At the LAK on r2SCAN geometries level, Pmc2₁ MgZnO2 with an Al-for-Mg substitution level of 3.12% (6.6×10²⁰ cm⁻³) (ordered alloy supercell, periodic charge-neutral doping, pristine r2SCAN lattice constants, SOC not included) (remark: not checked against measurements) shows a dopant-induced energy shift of the lowest-lying state split from the valence-band edge of -0.051 eV, a Bloch spectral weight of the lowest level of the split VBM of 29 %, a valence band edge shift due to doping (second split component from the bottom) of 0.017 eV and a spectral weight in the next-to-lowest level arising from valence band edge splitting of 62 %.